Calculated properties

* clean, OH-free siloxane surface of α-quartz SiO2(0001), reaction N2H4 → NHNH2* + H* (dissociative adsorption), computational cell spanning 1.44 nm^2: HSE06-D3(BJ)//r2SCAN+rVV10 with a CCSD(T) cluster correction (remark: r2SCAN+rVV10 missed its lab check on barriers; another bond may react more easily; may be largely strain; the saddle covers only part of the step; the saddle may be that of another motion) activation barrier (from the adsorbed state) 2.66 eV, transition-state energy (relative to the separated reactants) 2.33 eV